Computed values

formula, symmetry, case, theory, remark, result, measured
GaGe2Sb, I-42d, -, N12, -, electronic density of states near the Fermi level (within about 0.2 eV) 0.028 states/eV per atom, -
Li3Tl, Fm-3m, at 4.5 GPa, r2SCAN meta-GGA, -, computed electronic band gap 0.00 eV, -
Cr2Co, "Fd-3m, no. 227", -, r2SCAN meta-GGA, -, computed electronic band gap 0.00 eV, -
CaNiCuSi2, "I-4m2, no. 119", -, GGA-PBEsol, -, elastic modulus C33 186.2 GPa; elastic modulus C44 65.33 GPa; isotropic Poisson ratio (VRH) 0.279; v_L (polycrystal) 6.294 km s⁻¹; isotropic aggregate V_S 3.484 km s⁻¹; Debye temperature from elastic constants 465.6 K, -
Ga2Al2BN5, R3m, -, r2SCAN meta-GGA, -, E_f -0.94 eV atom⁻¹, -
MnCu, "P4/mmm, no. 123", -, GGA-PBEsol, -, mean atomic volume 11.7 Å^3/atom, -
ZrCoGe, "P4/nmm, no. 129", -, r2SCAN meta-GGA, -, minimum optical phonon frequency ω_min at the Γ point (imaginary modes negative) 121.4 cm⁻¹, -
CdY2Ag, "P4/mmm, no. 123", +2.4% biaxial strain in the (001) plane, mBEEF, -, electronic density of states near the Fermi level (within about 0.2 eV) 0.692 states/eV per atom; avg. Fermi velocity v_F 4.300 10⁵ m/s; mean biaxial stress (tension positive) 2.298 GPa, -
ordered Ga0.125Al0.875N, "Cmmm, no. 65", "+2% biaxial strain in the (001) plane, other dimensions held", HSE06+BSE, -, refractive index at λ = 589 nm from the Bethe–Salpeter equation 2.399, -
Si2CN4, Aea2, -, r2SCAN+D4, -, mean atomic volume 13.1 Å^3/atom, -
GaAl3B2Sb6, P3m1, -, PET-OMAD-S (machine-learned potential), -, shear modulus (VRH average) 30.76 GPa; Hill-averaged Young's modulus 78.78 GPa; elastic modulus C11 99.28 GPa; elastic modulus C12 35.59 GPa; elastic modulus C13 35.89 GPa; elastic modulus C33 128.5 GPa, -
MnPt5, "Cmmm, no. 65", +2% biaxial strain in the (010) plane, r2SCAN meta-GGA, -, computed electronic band gap 0.00 eV, -
V2TaSn, "Cmcm, no. 63", -1.5% biaxial strain in the (001) plane, GGA-PBEsol, without LO-TO splitting, highest Γ-point phonon frequency 307 cm⁻¹, -
Y3PS2, "Immm, no. 71", -, GGA-PBEsol, without LO-TO splitting, highest Γ-point phonon frequency 323 cm⁻¹, -
ordered Hg0.125Zn0.875S, "P3m1, no. 156", -, GGA-PBEsol, -, minimum optical phonon frequency ω_min at the Γ point (imaginary modes negative) 23.31 cm⁻¹, -
HfTaNb, "I4mm, no. 107", -, DFT-LDA, -, mean atomic volume 18.4 Å^3/atom, -
ordered MgS0.5Se0.5, "P-4m2, no. 115", -1.2% uniaxial strain along [001], DFT-LDA, -, strain-induced change in total energy 0.270 meV atom⁻¹; uniaxial stress (tension positive) -0.287 GPa, -
ordered Zr1.5Ti0.5FeAl3, "R3m, no. 160", -, EAM (force field), doubtful: it relaxed to a cell whose proportions differ from the given one's by over 8%, shear modulus (VRH average) 42.74 GPa; Hill-averaged Young's modulus 114.7 GPa; ω_max(Γ) of the simulation cell 430.5 cm⁻¹; mixing energy relative to Zr2FeAl3 and Ti2FeAl3 in the R-3m structure -10.85 meV atom⁻¹; isotropic Poisson ratio (VRH) 0.342; v_L (polycrystal) 6.022 km s⁻¹, -
SrLa2TiO6, R-3, on the lattice of CaLa2TiO6, GGA-PBEsol, -, computed minimum direct band gap 3.507 eV, -
wurtzite AlAs, P63mc, -, RS-DDH, -, computed minimum direct band gap 2.433 eV, AlAs (F-43m): smallest direct gap 3.0 eV (approximate)
VS2 (vanadium disulfide), "R-3m, no. 166", "+1.6% biaxial strain in the (0001) plane, other dimensions held", DFT-LDA, -, net spin moment 0.00 μB/atom, -
Ti2TaRh, P4/mmm, -, r2SCAN meta-GGA, -, "bulk resistivity × MFP, basal plane 7.685 10⁻¹⁶ Ω m²; ρλ along the c-axis 19.72 10⁻¹⁶ Ω m²", -
Lu4SnC2Bi, "P-6m2, no. 187", on the lattice of Lu4SnC2Sb, r2SCAN meta-GGA, -, electronic density of states near the Fermi level (within about 0.2 eV) 0.298 states/eV per atom, -
SrPtZnSi2, F222, -, r2SCAN meta-GGA, -, mean atomic volume 18.3 Å^3/atom, -
ordered In0.5Al0.5Sb0.25As0.75, "P-4m2, no. 115", -, SCAN0, -, computed minimum direct band gap 1.897 eV, -
Hf2V3Co, "R-3m, no. 166", +2% uniaxial strain along [11-20], optPBE-vdW, -, mean atomic volume 15.8 Å^3/atom, -
Ba2RuAlO6, "Fm-3m, no. 225", -, HSE12, not the ground state, isotropic Poisson ratio (VRH) 0.258; v_L (polycrystal) 6.859 km s⁻¹; isotropic aggregate V_S 3.917 km s⁻¹; Debye temperature from elastic constants 564.7 K, -
Nb4SiC2Sb, P-6m2, -, HSE06 hybrid DFT, -, electronic density of states near the Fermi level (within about 0.2 eV) 0.407 states/eV per atom, -
HgIn2SeTe3, "P1, no. 1", -, r2SCAN meta-GGA, without LO-TO splitting, highest Γ-point phonon frequency 194 cm⁻¹, -
LaPd, "Cmcm, no. 63", -, r2SCAN+SOC, -, E_f -0.85 eV atom⁻¹, "formation enthalpy -150 kJ/mol (298 K, high temperature calorimetry)"
ordered Na0.5K0.5TlBr2, "Cmmm, no. 65", -, GGA-PBEsol, -, mean atomic volume 33.3 Å^3/atom, -
AuC4N3, Ima2, -, r2SCAN+D3(BJ), doubtful: it relaxed to a cell whose proportions differ from the given one's by over 8%; without LO-TO splitting, highest Γ-point phonon frequency 2299 cm⁻¹, -